First-principles data

gas-phase oxidative addition IrCp(CO) + NH3 → IrH(NH2)Cp(CO) by transition-state theory with Eckart tunneling on PW6B95-D3(BJ)//ωB97X-D3(BJ) (remark: the same calculation in ωB97M-V missed its lab check on rates; needs a change of spin, so may be far slower; overstated, as the saddle lies below the reactants; may be far slower at low pressure; strong spin-orbit coupling is left out) -> log10 of the rate constant in cm³ molecule⁻¹ s⁻¹ (100 °C, singlet path, high-pressure limit) -9.4, log10 of the rate constant in cm³ molecule⁻¹ s⁻¹ (200 °C, singlet path, high-pressure limit) -10.0, log10 of the rate constant in cm³ molecule⁻¹ s⁻¹ (300 °C, singlet path, high-pressure limit) -10.6, log10 of the rate constant in cm³ molecule⁻¹ s⁻¹ (400 °C, singlet path, high-pressure limit) -11.0
gas-phase oxidative addition of CH3OH to Ir(acac)(CO)2 to give IrH(CH3O)(acac)(CO)2, acac: acetylacetonate by transition-state theory with Eckart tunneling on PBE0-D3(BJ)//ωB97X-D3(BJ) (remark: the same calculation in ωB97M-V missed its lab check on rates; may be far slower at low pressure) -> log10 of the rate constant in cm³ molecule⁻¹ s⁻¹ (100 °C, high-pressure limit) -37.3, log10 of the rate constant in cm³ molecule⁻¹ s⁻¹ (200 °C, high-pressure limit) -32.5, log10 of the rate constant in cm³ molecule⁻¹ s⁻¹ (300 °C, high-pressure limit) -29.3, log10 of the rate constant in cm³ molecule⁻¹ s⁻¹ (400 °C, high-pressure limit) -27.0
vapor-phase conversion of RhCl(PF3) into Rh(SiH2Cl)Cl2(PF3) via SiH2Cl2 oxidative addition by transition-state theory with Eckart tunneling on ωB97M-V//ωB97X-D3(BJ) (remark: this method missed its lab check on rates; in ωB97M-V at 300 °C it's limited by collisions, so only an upper bound; needs a change of spin, so may be far slower; overstated, as the saddle lies below the reactants; may be far slower at low pressure) -> log10 of the rate constant in cm³ molecule⁻¹ s⁻¹ (100 °C, singlet path, high-pressure limit) -9.6, log10 of the rate constant in cm³ molecule⁻¹ s⁻¹ (200 °C, singlet path, high-pressure limit) -9.5, log10 of the rate constant in cm³ molecule⁻¹ s⁻¹ (300 °C, singlet path, high-pressure limit) -9.7, log10 of the rate constant in cm³ molecule⁻¹ s⁻¹ (400 °C, singlet path, high-pressure limit) -10.3
gas-phase abstraction Ru(cymene)(chd) + H → Ru(cyclo[C(C(CH3)2)CHCHC(CH3)CHCH])(chd) + H2, chd: 1,3-cyclohexadiene, cymene: p-cymene by transition-state theory with Eckart tunneling on PW6B95-D3(BJ)//ωB97X-D3(BJ) (remark: not checked against measurements) -> log10 of the rate constant in cm³ molecule⁻¹ s⁻¹ (100 °C, high-pressure limit) -12.0, log10 of the rate constant in cm³ molecule⁻¹ s⁻¹ (200 °C, high-pressure limit) -11.7, log10 of the rate constant in cm³ molecule⁻¹ s⁻¹ (300 °C, high-pressure limit) -11.5, log10 of the rate constant in cm³ molecule⁻¹ s⁻¹ (400 °C, high-pressure limit) -11.3
homogeneous gas-phase protolytic reaction between Ga(C2H5)3 and HI producing Ga(C2H5)2I and C2H6 by transition-state theory with Eckart tunneling on PW6B95-D3(BJ)//ωB97X-D3(BJ) (remark: the same calculation in ωB97M-V missed its lab check on rates) -> log10 of the rate constant in cm³ molecule⁻¹ s⁻¹ (100 °C, high-pressure limit) -14.4, log10 of the rate constant in cm³ molecule⁻¹ s⁻¹ (200 °C, high-pressure limit) -14.2, log10 of the rate constant in cm³ molecule⁻¹ s⁻¹ (300 °C, high-pressure limit) -14.1, log10 of the rate constant in cm³ molecule⁻¹ s⁻¹ (400 °C, high-pressure limit) -13.9
the gas-phase reaction HfCp2Cl2 + Si(OH)2(OSiH3)2 → Hf(OSi(OH)(OSiH3)2)Cp2Cl + HCl, second reactant: a molecular model of a geminal silanol; surface modeled: silica by transition-state theory with Eckart tunneling on PBE0-D3(BJ)//ωB97X-D3(BJ) (remark: not checked against measurements; overstated, as the saddle lies below the reactants) -> log10 of the rate constant in cm³ molecule⁻¹ s⁻¹ (100 °C, high-pressure limit) -16.5, log10 of the rate constant in cm³ molecule⁻¹ s⁻¹ (200 °C, high-pressure limit) -16.8, log10 of the rate constant in cm³ molecule⁻¹ s⁻¹ (300 °C, high-pressure limit) -17.1, log10 of the rate constant in cm³ molecule⁻¹ s⁻¹ (400 °C, high-pressure limit) -17.2
vapor-phase ligand metathesis of MoO2I2 with Zn(C2H5)2 giving MoO2(C2H5)I and Zn(C2H5)I by transition-state theory with Eckart tunneling on r2SCAN-D4//ωB97X-D3(BJ) (remark: not checked against measurements) -> log10 of the rate constant in cm³ molecule⁻¹ s⁻¹ (100 °C, high-pressure limit) -16.5, log10 of the rate constant in cm³ molecule⁻¹ s⁻¹ (200 °C, high-pressure limit) -16.5, log10 of the rate constant in cm³ molecule⁻¹ s⁻¹ (300 °C, high-pressure limit) -16.5, log10 of the rate constant in cm³ molecule⁻¹ s⁻¹ (400 °C, high-pressure limit) -16.4
vapor-phase ligand metathesis of SiH(CH3)3 with Al(CH3)3 giving Si(CH3)4 and AlH(CH3)2 by transition-state theory with Eckart tunneling on PBE0-D3(BJ)//ωB97X-D3(BJ) (remark: not checked against measurements) -> log10 of the rate constant in cm³ molecule⁻¹ s⁻¹ (100 °C, high-pressure limit) -27.1, log10 of the rate constant in cm³ molecule⁻¹ s⁻¹ (200 °C, high-pressure limit) -24.6, log10 of the rate constant in cm³ molecule⁻¹ s⁻¹ (300 °C, high-pressure limit) -22.9, log10 of the rate constant in cm³ molecule⁻¹ s⁻¹ (400 °C, high-pressure limit) -21.7
the gas-phase ligand exchange Ni(EtCp)2 + AlH3 → NiH(EtCp) + AlH2(EtCp) by transition-state theory with Eckart tunneling on ωB97M-V//ωB97X-D3(BJ) (remark: not checked against measurements; in ωB97M-V at 300 °C it's limited by the products' separation, so only an upper bound; overstated, as the saddle lies below the reactants) -> log10 of the rate constant in cm³ molecule⁻¹ s⁻¹ (100 °C, high-pressure limit) -18.0, log10 of the rate constant in cm³ molecule⁻¹ s⁻¹ (200 °C, high-pressure limit) -15.5, log10 of the rate constant in cm³ molecule⁻¹ s⁻¹ (300 °C, high-pressure limit) -14.1, log10 of the rate constant in cm³ molecule⁻¹ s⁻¹ (400 °C, high-pressure limit) -13.8
gas-phase silyl group transfer between MoCl4 and SiH4 producing Mo(SiH3)Cl3 and HCl by transition-state theory with Eckart tunneling on PBE0-D3(BJ)//ωB97X-D3(BJ) (remark: not checked against measurements) -> log10 of the rate constant in cm³ molecule⁻¹ s⁻¹ (100 °C, high-pressure limit) -28.8, log10 of the rate constant in cm³ molecule⁻¹ s⁻¹ (200 °C, high-pressure limit) -25.3, log10 of the rate constant in cm³ molecule⁻¹ s⁻¹ (300 °C, high-pressure limit) -23.0, log10 of the rate constant in cm³ molecule⁻¹ s⁻¹ (400 °C, high-pressure limit) -21.3
gas-phase silyl group transfer between VOCl3 and SiH4 producing VO(SiH3)Cl2 and HCl by transition-state theory with Eckart tunneling on r2SCAN-D4//ωB97X-D3(BJ) (remark: not checked against measurements) -> log10 of the rate constant in cm³ molecule⁻¹ s⁻¹ (100 °C, high-pressure limit) -34.6, log10 of the rate constant in cm³ molecule⁻¹ s⁻¹ (200 °C, high-pressure limit) -30.0, log10 of the rate constant in cm³ molecule⁻¹ s⁻¹ (300 °C, high-pressure limit) -26.9, log10 of the rate constant in cm³ molecule⁻¹ s⁻¹ (400 °C, high-pressure limit) -24.6
gas-phase abstraction Ru(PhEt)(chd) + CH3 → Ru(cyclo[CH2CHCHCHCHCH])(PhEt) + CH4, PhEt: ethylbenzene, chd: 1,3-cyclohexadiene by transition-state theory with Eckart tunneling on ωB97M-V//ωB97X-D3(BJ) (remark: not checked against measurements) -> log10 of the rate constant in cm³ molecule⁻¹ s⁻¹ (100 °C, high-pressure limit) -18.0, log10 of the rate constant in cm³ molecule⁻¹ s⁻¹ (200 °C, high-pressure limit) -17.2, log10 of the rate constant in cm³ molecule⁻¹ s⁻¹ (300 °C, high-pressure limit) -16.5, log10 of the rate constant in cm³ molecule⁻¹ s⁻¹ (400 °C, high-pressure limit) -16.1
gas-phase protolysis TiCpCl3 + HCOOH → Ti(HCOO)CpCl2 + HCl by transition-state theory with Eckart tunneling on PBE0-D3(BJ)//ωB97X-D3(BJ) (remark: the same calculation in ωB97M-V missed its lab check on rates) -> log10 of the rate constant in cm³ molecule⁻¹ s⁻¹ (100 °C, high-pressure limit) -19.7, log10 of the rate constant in cm³ molecule⁻¹ s⁻¹ (200 °C, high-pressure limit) -18.9, log10 of the rate constant in cm³ molecule⁻¹ s⁻¹ (300 °C, high-pressure limit) -18.4, log10 of the rate constant in cm³ molecule⁻¹ s⁻¹ (400 °C, high-pressure limit) -17.9
vapor-phase conversion of Ru(CO)4 into RuHCl(CO)4 via HCl oxidative addition by transition-state theory with Eckart tunneling on PBE0-D3(BJ)//ωB97X-D3(BJ) (remark: the same calculation in ωB97M-V missed its lab check on rates; part of the path wasn't followed, so the barrier may be higher; overstated, as the saddle lies below the reactants; may be far slower at low pressure) -> log10 of the rate constant in cm³ molecule⁻¹ s⁻¹ (100 °C, high-pressure limit) -11.7, log10 of the rate constant in cm³ molecule⁻¹ s⁻¹ (200 °C, high-pressure limit) -12.0, log10 of the rate constant in cm³ molecule⁻¹ s⁻¹ (300 °C, high-pressure limit) -12.2, log10 of the rate constant in cm³ molecule⁻¹ s⁻¹ (400 °C, high-pressure limit) -12.3
vapor-phase conversion of IrCl(CO)2 into IrH(OH)Cl(CO)2 via H2O oxidative addition by transition-state theory with Eckart tunneling on ωB97M-V//ωB97X-D3(BJ) (remark: this method missed its lab check on rates; may be far slower at low pressure) -> log10 of the rate constant in cm³ molecule⁻¹ s⁻¹ (100 °C, high-pressure limit) -18.8, log10 of the rate constant in cm³ molecule⁻¹ s⁻¹ (200 °C, high-pressure limit) -17.8, log10 of the rate constant in cm³ molecule⁻¹ s⁻¹ (300 °C, high-pressure limit) -17.1, log10 of the rate constant in cm³ molecule⁻¹ s⁻¹ (400 °C, high-pressure limit) -16.6
addition reaction WOF4 + SiH4 → W(SiH3)(OH)F4 in the gas phase by transition-state theory with Eckart tunneling on PBE0-D3(BJ)//ωB97X-D3(BJ) (remark: not checked against measurements; may be far slower at low pressure) -> log10 of the rate constant in cm³ molecule⁻¹ s⁻¹ (100 °C, high-pressure limit) -39.5, log10 of the rate constant in cm³ molecule⁻¹ s⁻¹ (200 °C, high-pressure limit) -34.0, log10 of the rate constant in cm³ molecule⁻¹ s⁻¹ (300 °C, high-pressure limit) -30.3, log10 of the rate constant in cm³ molecule⁻¹ s⁻¹ (400 °C, high-pressure limit) -27.6
vapor-phase conversion of Co(CH2CHCH2)(CO)2 into Co(CH2CHCH2)(SiH3)2(CO)2 via Si2H6 oxidative addition by transition-state theory with Eckart tunneling on r2SCAN-D4//ωB97X-D3(BJ) (remark: the same calculation in ωB97M-V missed its lab check on rates; may be far slower at low pressure) -> log10 of the rate constant in cm³ molecule⁻¹ s⁻¹ (100 °C, high-pressure limit) -18.6, log10 of the rate constant in cm³ molecule⁻¹ s⁻¹ (200 °C, high-pressure limit) -17.8, log10 of the rate constant in cm³ molecule⁻¹ s⁻¹ (300 °C, high-pressure limit) -17.2, log10 of the rate constant in cm³ molecule⁻¹ s⁻¹ (400 °C, high-pressure limit) -16.8
the gas-phase ligand exchange WCl6 + Si2H6 → WHCl5 + SiH3SiH2Cl by transition-state theory with Eckart tunneling on r2SCAN-D4//ωB97X-D3(BJ) (remark: not checked against measurements; part of the path wasn't followed, so the barrier may be higher) -> log10 of the rate constant in cm³ molecule⁻¹ s⁻¹ (100 °C, high-pressure limit) -28.2, log10 of the rate constant in cm³ molecule⁻¹ s⁻¹ (200 °C, high-pressure limit) -25.1, log10 of the rate constant in cm³ molecule⁻¹ s⁻¹ (300 °C, high-pressure limit) -23.1, log10 of the rate constant in cm³ molecule⁻¹ s⁻¹ (400 °C, high-pressure limit) -21.7
protolytic cleavage of a ligand from WCl6 by CH3CH(CH3)OH yielding W(CH3CH(CH3)O)Cl5 and HCl in the gas phase by transition-state theory with Eckart tunneling on PW6B95-D3(BJ)//ωB97X-D3(BJ) (ωB97X-V for some structures) (remark: the same calculation in ωB97M-V missed its lab check on rates) -> log10 of the rate constant in cm³ molecule⁻¹ s⁻¹ (100 °C, high-pressure limit) -24.1, log10 of the rate constant in cm³ molecule⁻¹ s⁻¹ (200 °C, high-pressure limit) -22.1, log10 of the rate constant in cm³ molecule⁻¹ s⁻¹ (300 °C, high-pressure limit) -20.8, log10 of the rate constant in cm³ molecule⁻¹ s⁻¹ (400 °C, high-pressure limit) -19.9
gas-phase abstraction Ru(acac)2(CO)2 + H → Ru(CH3C(O)CHC(CH2)O)(acac)(CO)2 + H2, acac: acetylacetonate by transition-state theory with Eckart tunneling on r2SCAN-D4//ωB97X-D3(BJ) (remark: not checked against measurements) -> log10 of the rate constant in cm³ molecule⁻¹ s⁻¹ (100 °C, high-pressure limit) -11.0, log10 of the rate constant in cm³ molecule⁻¹ s⁻¹ (200 °C, high-pressure limit) -10.9, log10 of the rate constant in cm³ molecule⁻¹ s⁻¹ (300 °C, high-pressure limit) -10.8, log10 of the rate constant in cm³ molecule⁻¹ s⁻¹ (400 °C, high-pressure limit) -10.7
homogeneous gas-phase protolytic reaction between Rh(CH2CHCH2)3 and H2O2 producing Rh(CH2CHCH2)2(OOH) and CH3CHCH2 by transition-state theory with Eckart tunneling on PBE0-D3(BJ)//ωB97X-D3(BJ) (remark: the same calculation in ωB97M-V missed its lab check on rates) -> log10 of the rate constant in cm³ molecule⁻¹ s⁻¹ (100 °C, high-pressure limit) -20.2, log10 of the rate constant in cm³ molecule⁻¹ s⁻¹ (200 °C, high-pressure limit) -19.1, log10 of the rate constant in cm³ molecule⁻¹ s⁻¹ (300 °C, high-pressure limit) -18.3, log10 of the rate constant in cm³ molecule⁻¹ s⁻¹ (400 °C, high-pressure limit) -17.7
bimolecular gas-phase abstraction step SiH3 + SnCl2 → SiH3Cl + SnCl by transition-state theory with Eckart tunneling on CCSD(T)//ωB97X-D3(BJ) (remark: this method's rates of abstraction were about tenfold off measurements; overstated, as the saddle lies below the reactants; its basis overbinds saddles with such heavy atoms, so the barrier is probably too low) -> log10 of the rate constant in cm³ molecule⁻¹ s⁻¹ (100 °C, high-pressure limit) -10.1, log10 of the rate constant in cm³ molecule⁻¹ s⁻¹ (200 °C, high-pressure limit) -10.8, log10 of the rate constant in cm³ molecule⁻¹ s⁻¹ (300 °C, high-pressure limit) -11.2, log10 of the rate constant in cm³ molecule⁻¹ s⁻¹ (400 °C, high-pressure limit) -11.5
the gas-phase silylation WOCl4 + SiH2Cl2 → WO(SiHCl2)Cl3 + HCl by transition-state theory with Eckart tunneling on PBE0-D3(BJ)//ωB97X-D3(BJ) (ωB97X-V for some structures) (remark: not checked against measurements) -> log10 of the rate constant in cm³ molecule⁻¹ s⁻¹ (100 °C, high-pressure limit) -31.9, log10 of the rate constant in cm³ molecule⁻¹ s⁻¹ (200 °C, high-pressure limit) -28.2, log10 of the rate constant in cm³ molecule⁻¹ s⁻¹ (300 °C, high-pressure limit) -25.8, log10 of the rate constant in cm³ molecule⁻¹ s⁻¹ (400 °C, high-pressure limit) -24.0
gas-phase ligand exchange MoH2Cp2 + Al(C2H5)3 → MoH(C2H5)Cp2 + AlH(C2H5)2 by transition-state theory with Eckart tunneling on ωB97M-V//ωB97X-D3(BJ) (remark: not checked against measurements) -> log10 of the rate constant in cm³ molecule⁻¹ s⁻¹ (100 °C, high-pressure limit) -36.5, log10 of the rate constant in cm³ molecule⁻¹ s⁻¹ (200 °C, high-pressure limit) -32.2, log10 of the rate constant in cm³ molecule⁻¹ s⁻¹ (300 °C, high-pressure limit) -29.4, log10 of the rate constant in cm³ molecule⁻¹ s⁻¹ (400 °C, high-pressure limit) -27.4